First-principles data

With r²SCAN, we obtain for the 13 O atoms (those within 4 Å of the defect) at an O vacancy (charge 0; the missing O was bonded to 1 In, 1 Ga and 2 Zn; nearest metals In at 1.7 Å, Ga at 1.7 Å, Zn at 2.4 Å, Zn at 2.8 Å and In at 3.6 Å) in a-InGaZnO4 (remark: not checked against measurements; a learned potential made the glass) a mean initial-state O 1s binding-energy shift (relative to the same atoms without the defect) of -0.15 eV.